Computed values

MgGeO₃ (No. 11), positive charge carriers (holes)
functional: HSE06 with spin–orbit coupling
Seebeck coefficient at 900 K and a carrier concentration of 1e+18 cm⁻³: 886 μV K⁻¹
Seebeck coefficient at 900 K and a carrier concentration of 1e+19 cm⁻³: 688 μV K⁻¹
Seebeck coefficient at 900 K and a carrier concentration of 1e+20 cm⁻³: 489 μV K⁻¹
Seebeck coefficient at 900 K and a carrier concentration of 1e+21 cm⁻³: 292 μV K⁻¹

K₄ZnP₂ (No. 166), positive charge carriers (holes)
functional: r2SCAN with spin–orbit coupling
remark: The undoped crystal's own electrons and holes change the coefficient by 10 μV/K or more up to 10¹⁸ per cm³ at 900 K, and the second set's often at heavier doping and lower temperature too. Those values hang on the gap, and on giving electrons and holes the same relaxation time. r2SCAN usually makes a gap too narrow. HSE06 gives these bands a gap of 1.69 eV
peak thermoelectric power factor per relaxation time at 300 K: 16 ×10¹⁰ W/(m K² s)
peak thermoelectric power factor per relaxation time at 600 K: 17 ×10¹⁰ W/(m K² s)
peak thermoelectric power factor per relaxation time at 900 K: 17 ×10¹⁰ W/(m K² s)

Mg2Pd3O8 (C2/m), at 600 K
functional: r²SCAN
median mean free path Λ of thermal energy carriers: 45 nm
v_median of heat-carrying phonons: 3.6 km/s
median τph (heat carriers): 11 ps

wolframite-type MgWO₄
functional: r²SCAN
electron polaron coupling constant α: 3.70
polaron binding energy E_pol (electron): 308 meV
polaron-renormalized electron effective mass: 6.3 m_e
mean longitudinal optical phonon energy: 79 meV

AgBi₅Se₈ (No. 216)
functional: r2SCAN+rVV10
Ag-projected ⟨ωph⟩: 67 cm-1
Bi-projected ⟨ωph⟩: 73 cm-1
Se-projected ⟨ωph⟩: 116 cm-1

In2AlMoO6 (R3)
functional: r2SCAN+U
F_vib including zero-point energy at 50 K: 69 meV/atom
F_vib including zero-point energy at 100 K: 68 meV/atom
F_vib including zero-point energy at 200 K: 60 meV/atom
F_vib including zero-point energy at 298 K: 46 meV/atom
F_vib including zero-point energy at 600 K: -35 meV/atom
F_vib including zero-point energy at 1000 K: -196 meV/atom

CoNi₂ (No. 71)
functional: r²SCAN
phonon cut-off frequency ν_max: 300 cm-1
average phonon frequency ⟨ω⟩: 211 cm-1
first-moment Debye temperature: 404 K
widest phononic band gap: 0 cm-1
zero-point vibrational energy (ZPVE): 39.2 meV/atom
gravimetric heat capacity at constant volume (298 K): 0.388 kJ/(kg K)

Al2SbP (I-42d)
functional: HSE06 with spin–orbit coupling
thermoelectric power of the undoped crystal parallel to the a axis at 900 K: -441 μV K⁻¹
undoped c-axis Seebeck coefficient at 900 K: -86 μV K⁻¹

InGeTe3 (P-31m)
functional: r2SCAN with spin–orbit coupling
remark: The undoped crystal's own electrons and holes change the coefficient by 10 μV/K or more up to 10¹⁸ per cm³ at 600 K and up to 10¹⁹ at 900 K, and the second set's often at heavier doping and lower temperature too. Those values, of which some even have their sign reversed, hang on the gap, and on giving electrons and holes the same relaxation time. r2SCAN usually makes a gap too narrow. HSE06 gives these bands a gap of 0.78 eV
Seebeck coefficient α at 300 K without doping: 196 μV K⁻¹
Seebeck coefficient α at 600 K without doping: -29 μV K⁻¹
Seebeck coefficient α at 900 K without doping: -107 μV K⁻¹

SrLaCuTe₂S (No. 63)
functional: HSE06
electronic contribution to the dielectric constant: 7.39
index of refraction: 2.72
birefringence: 0.045
sub-bandgap reflectance: 0.214
clamped-ion polarisability: 27.2 Å³ per formula unit

Heusler Au2ZrIn (Fm-3m)
functional: r²SCAN
remark: without LO-TO splitting
maximum zone-center phonon frequency (no LO-TO splitting): 132 cm-1

L21 Rh₂CuSn
functional: PBEsol with spin–orbit coupling
electron–phonon mass-enhancement parameter λ: 0.10
proportion of the total e-ph coupling strength λ carried by the three lowest-lying branches: 54 %
superconducting transition temperature: 0.00 K
anisotropic Tc: 0.00 K
phonon-enhanced Sommerfeld coefficient: 4.4 mJ/(K² mol of formula units)
N(EF) for both spins: 0.42 per eV per atom

SrZn₂O₃ (No. 71)
functional: r²SCAN
remark: without LO-TO splitting
maximum zone-center phonon frequency (no LO-TO splitting): 585 cm-1

LiZnAsO₄·H₂O (No. 33)
functional: r²SCAN
phonon cut-off frequency ν_max: 3704 cm-1
highest zone-center longitudinal optical phonon frequency: 3704 cm-1
average phonon frequency ⟨ω⟩: 649 cm-1
first-moment Debye temperature: 1245 K
widest phononic band gap: 1952 cm-1
zero-point vibrational energy (ZPVE): 120.7 meV/atom

InSeS (No. 14), at T = 600 K
functional: r2SCAN+rVV10
frequency at 50% cumulative lattice thermal conductivity: 31 cm-1
frequency at 90% cumulative lattice thermal conductivity: 84 cm-1

MgMnGe₂O₆ (No. 15), at T = 600 K
functional: r2SCAN+U
lattice component of thermal conductivity (κl): 4.1 W m-1 K-1
isotopically pure lattice thermal conductivity: 4.1 W m-1 K-1
phonon thermal conductivity κph in grains of size 100 nm: 3.2 W m-1 K-1
lattice thermal diffusivity (D_lat): 1.2 mm²/s
CV/V: 3.32 MJ/(m³ K)
heat-capacity-weighted anharmonic linewidth (% of frequency): 3.6

MoRuP (Pnma), P 2p core level, reference: CoP, in space group 62
functional: r²SCAN
binding energy below the Fermi energy: 129.56 eV
XPS chemical shift: 0.06 eV
core-level binding energy shift due to initial-state effects: -0.29 eV
screening correction to the initial-state core-level shift: 0.35 eV

La₂O(CN₂)₂ (No. 15), at T = 300 K
functional: r²SCAN
intragranular κ_lat along the a axis (grain size 100 nm): 2.4 W m-1 K-1
grain-interior phonon thermal conductivity parallel to b at 100 nm grain size: 2.5 W m-1 K-1
intragranular κ_lat along the c axis (grain size 100 nm): 2.6 W m-1 K-1

Ca₂TiTaO₆ (No. 11)
functional: r2SCAN+U
E_f: -3.39 eV/atom

BiSe2 (C2/m), holes
functional: HSE06 with spin–orbit coupling
Seebeck coefficient at 300 K and a carrier concentration of 1e+18 cm⁻³: 487 μV K⁻¹
Seebeck coefficient at 300 K and a carrier concentration of 1e+19 cm⁻³: 308 μV K⁻¹
Seebeck coefficient at 300 K and a carrier concentration of 1e+20 cm⁻³: 173 μV K⁻¹
Seebeck coefficient at 300 K and a carrier concentration of 1e+21 cm⁻³: 46 μV K⁻¹

orthorhombic SrTcO₃, at T = 600 K
functional: r²SCAN
intragranular κ_lat along the a axis (grain size 100 nm): 2.6 W m-1 K-1
grain-interior phonon thermal conductivity parallel to b at 100 nm grain size: 2.3 W m-1 K-1
intragranular κ_lat along the c axis (grain size 100 nm): 2.5 W m-1 K-1

TlCuZrSe₃ (No. 63)
functional: r²SCAN
Tl-projected ⟨ωph⟩: 38 cm-1
Cu-projected ⟨ωph⟩: 124 cm-1
Zr-projected ⟨ωph⟩: 133 cm-1
Se-projected ⟨ωph⟩: 143 cm-1

SrAu₂F₈ (No. 97)
functional: r²SCAN
NLO coefficient d_powder: 0.00 pm/V
largest nonlinear optical coefficient d with fundamental and second harmonic polarised in the same direction: 0.00 pm/V

scheelite-type NaTcO₄ (No. 88)
functional: r²SCAN
position of the strongest infrared absorption band: 906 cm-1
maximum IR mode intensity: 1032 km/mol
total infrared intensity: 2214 km/mol
highest LO frequency of the IR-active modes: 966 cm-1